Simulation summary

Compound; Symmetry; Case; Theory; Remark; Effective mass of electrons [m0]
Mg2AlInP2O10; P21; -; r2SCAN meta-GGA; -; 0.56
ordered SrHf0.5Ti0.5O3; I4/m, No. 87; -; DFT (PBE); doubtful; 0.82
ordered Si0.5Ge2.5N4; I-4, No. 82; -; r2SCAN+rVV10; -; 0.26
ordered Al0.5Ga0.5P0.25As0.5Sb0.25; Cm, No. 8; -; DFT (PBE); -; 0.10
thallium fluoride-I; -; -; GLLB-SC; -; 0.40
2H-tungsten ditelluride; -; 2D sheet, 1L; r2SCAN+rVV10; -; 0.30
ordered In0.5Al0.5ScO3; R3, No. 146; -; DFT (PBEsol); -; 0.46
HfSnGe4Si2O16; Cm, No. 8; -; r2SCAN+rVV10; -; 0.33
ordered InSe0.75S0.25; C2/m, No. 12; 2D sheet, 1L; PBE+D3(BJ); -; 0.20
ordered Zn0.75Cd0.25Te0.75Se0.25; R3m, No. 160; -; DFT (PBEsol); -; 0.08
ordered Sc0.5In0.5N; R-3m, No. 166; -; DFT (PBE); -; 0.41
ordered Sn0.0625Ge0.0625Si0.875; Amm2, No. 38; -; DFT (PBE); -; 0.28
cubic antiperovskite Ca3NBi; -; -; r2SCAN+rVV10; -; 0.18
Zn3Cd2S4Te; Imm2; -; DFT (PBEsol); -; 0.11
ordered In0.6Ga0.4P; Imm2, No. 44; -; DFT-LDA; -; 0.06
ordered SnS1.25Se0.75; P3m1, No. 156; -; DFT-LDA; -; 0.56